Calculated properties

crystal  space group  system  method  remark  result
Rh4Ni  R-3m  (10-11) surface, 9.2 Å film  GGA-PBEsol  -  mean NN distance 2.537 Å; film thickness t from the outermost nuclear positions 8.292 Å; closest atom–atom distance 2.481 Å
BeZnGe2As4 (100) surface  I-4, tetragonal  film 8.3 angstroms in thickness  HSE  -  mean NN distance 2.352 Å; film thickness t from the outermost nuclear positions 8.576 Å; closest atom–atom distance 2.219 Å
gallium monophosphide (0001) surface  R-3m, rhombohedral  film 12.7 angstroms in thickness  r²SCAN  -  mean NN distance 2.320 Å; film thickness t from the outermost nuclear positions 10.35 Å; closest atom–atom distance 2.272 Å
CaCrO3  Pnma  (001) surface, 5.2 Å film  r²SCAN  not the ground state  mean NN distance 1.894 Å; film thickness t from the outermost nuclear positions 4.560 Å; closest atom–atom distance 1.701 Å
Na3HoCl6 (010) surface  P21/c, monoclinic  film 7.2 angstroms in thickness  GGA-PBEsol  -  mean NN distance 2.628 Å; film thickness t from the outermost nuclear positions 6.857 Å; closest atom–atom distance 2.551 Å
ScAu2Zn2Ga (11-20) surface  P-3m1, trigonal  film 6.7 angstroms in thickness  r²SCAN  -  mean NN distance 2.698 Å; film thickness t from the outermost nuclear positions 4.945 Å; closest atom–atom distance 2.569 Å
La3IrNi2Zn3 (10-10) surface  P-62m, hexagonal  film 6.2 angstroms in thickness  r²SCAN  -  mean NN distance 2.662 Å; film thickness t from the outermost nuclear positions 4.915 Å; closest atom–atom distance 2.556 Å
B20 CrGe  P213  (001) surface, 4.7 Å film  GGA-PBEsol  -  mean NN distance 2.262 Å; film thickness t from the outermost nuclear positions 2.876 Å; closest atom–atom distance 2.087 Å
V5Mo2 (100) surface  C2/m, monoclinic  film 13.4 angstroms in thickness  r²SCAN  -  mean NN distance 2.519 Å; film thickness t from the outermost nuclear positions 12.35 Å; closest atom–atom distance 2.361 Å
CoGa3 (100) surface  P42/mnm, tetragonal  film 9.3 angstroms in thickness  GGA-PBEsol  -  mean NN distance 2.361 Å; film thickness t from the outermost nuclear positions 7.866 Å; closest atom–atom distance 2.306 Å
CaAgGe2  -  (010) thin film, ≈8-Å-thick layer with the outermost Ag substituted by Cd, indices in the ordered crystal's lattice basis  GGA-PBEsol  -  mean NN distance 2.681 Å; vertical distance between the top and bottom atoms 7.061 Å; nearest-neighbour separation between a substitutional atom and the host film 2.634 Å
Sc4Pd2Ag (0001) surface  R-3m, rhombohedral  film 7.4 angstroms in thickness  r²SCAN  -  mean NN distance 2.815 Å; film thickness t from the outermost nuclear positions 5.673 Å; closest atom–atom distance 2.798 Å